{"formula": "β-Si₃N₄(0001) functionalized with NH₂ at 6.0/nm² and NH at 6.0/nm²", "case": "band of the rock of NH2 bonded to Si (mixed with the antisymmetric Si-N stretch of NH bonded to two Si; 4 modes per cell) at the reacting site before the step N-H* + HfCl4 → N-HfCl3* + HCl, simulation cell of 1.5 nm²", "xc": "r²SCAN+rVV10", "remark": "such values missed their lab check in r2SCAN+rVV10; less sure, as it couples to atoms that were held", "intensity-weighted average harmonic wavenumber [1/cm]": 889, "harmonic freq. (deuterated, H → D) [1/cm]": 718}
{"formula": "α-cristobalite SiO₂(101) surface with 4.9 single silanol groups per nm²", "case": "band of the O-H stretch of weakly hydrogen-bonded OH bonded to Si (the lower in wavenumber of 2 such; one mode per cell) at the reacting site before the step Mg-O-H* + Hf(NMe2)4 → Mg-O-Hf(NMe2)3* + HNMe2 (earlier: MgCp2 binds at O-H and loses Cp as CpH, then H2O replaces the grafted group's Cp with OH, releasing CpH), simulation cell of 1.6 nm²", "xc": "rev-vdW-DF2", "remark": "such values missed their lab check in r2SCAN+rVV10; other bonds also changed, which the equation doesn't show", "harmonic frequency ω [1/cm]": 3490}
{"formula": "H–Si(100)(2×1) with one Si–H bond per dimer atom", "case": "band of the C-C stretch of CH3 bonded to C (the lower in wavenumber of 2 such; 2 modes per cell) at the reacting site after the step Si-H* + Ir(acac)3 → Si-Ir(acac)2* + Hacac, simulation cell of 1.2 nm²", "xc": "r²SCAN+rVV10", "remark": "the product may have lower forms", "intensity-weighted average harmonic wavenumber [1/cm]": 964, "harmonic freq. (deuterated, H → D) [1/cm]": 875}
{"formula": "hydroxylated monoclinic HfO2(001), with 7.6 bridging OH per nm²", "case": "band of the O-H stretch of OH bonded to two Hf (the higher in wavenumber of 2 such; one mode per cell) at the reacting site after the step O-H* + O-MoO2Cl* → (O)2MoO2* + HCl (earlier: MoO2Cl2 binds at O-H and loses Cl as HCl), 1.1 nm² cell", "xc": "rev-vdW-DF2", "remark": "such values missed their lab check in r2SCAN+rVV10; the product may have lower forms", "harmonic frequency ω [1/cm]": 3720}
{"formula": "OH-terminated amorphous InGaZnO₄ (6.9 OH nm⁻²)", "case": "band of the bend of OH bonded to In and Zn (the higher in wavenumber of 2 such; one mode per cell) at the reacting site after the step O-H* + O-SiH2(NEt2)* → (O)2SiH2* + HNEt2 (earlier: SiH2(NEt2)2 binds at O-H and loses NEt2 as HNEt2), simulation cell of 1.2 nm²", "xc": "r²SCAN+rVV10", "remark": "such values missed their lab check in r2SCAN+rVV10; one small patch, and a learned potential made the glass; the product may have lower forms", "harmonic frequency ω [1/cm]": 840, "harmonic freq. (deuterated, H → D) [1/cm]": 625}